| Compound | Space group | Theory | Remark | E_form [eV per atom] |
|---|---|---|---|---|
| ordered Hf0.5Zr0.5TiN | Pm | GGA-PBEsol | - | -1.37 |
| La2PtGe | Amm2 | GGA-PBEsol | - | -0.97 |
| AgCd2AlSe4 | I-42m | PET-MAD-S 1.6 (machine-learned potential) | - | -0.76 |
| ScCu5 | P6/mmm | SevenNet-0 (machine-learned potential) | - | -0.14 |
| YAlF6 | Fm-3m | SevenNet-0 (machine-learned potential) | - | -3.81 |
| Zr2GeSi2 | C2/c | TM | doubtful: it includes the strain energy of another functional's geometry | -0.76 |
| PbHg4Te5 | Imm2 | r2SCAN+rVV10 | doubtful: it includes the strain energy of another functional's geometry | -0.14 |
| CaZr2Ir2 | I4/mmm | LDA | - | -0.66 |
| Ba2Sr3LaCa6 | I4mm | PET-OMat-S (machine-learned potential) | - | 0.06 |
| MgTlO6Cl | P312 | revTPSS | - | -0.28 |
| TiNbAlC | P-3m1 | r²SCAN | - | -0.73 |
| Zr2Ge | I4/mcm | r²SCAN | - | -0.82 |
| ordered La2GaSi0.5Ge2.5 | C2 | vdW-DF2 | doubtful: it includes the strain energy of another functional's geometry | -0.47 |
| Cd2HgS2Te | P3m1 | HSE06 | - | -0.52 |
| Y4N3 | I4/mmm | optB88-vdW | doubtful: it includes the strain energy of another functional's geometry | -1.72 |
| ordered InAl0.5Ga0.5BP3 | P1 | r²SCAN | - | -0.30 |